First-principles data

At the r2SCAN shifted to the HSE06 gap level, AgBi2S3Cl [P21/m] shows a refractive index in the long-wavelength limit of 3.16, an optical permittivity ε_opt of 10.0, an optical constant n at 589 nm of 3.79, a long-wavelength birefringence of 0.329, an optical anisotropy Δn (589 nm) of 0.656 and an optical absorption edge at 1 μm⁻¹ (direct transitions only) of 2.02 eV.
At the r2SCAN shifted to the HSE06 gap level, CuPH2Se4 [P1] shows a refractive index in the long-wavelength limit of 2.57, an optical permittivity ε_opt of 6.60, an optical constant n at 589 nm of 2.94, a long-wavelength birefringence of 0.153, an optical anisotropy Δn (589 nm) of 0.311 and an optical absorption edge at 1 μm⁻¹ (direct transitions only) of 2.35 eV.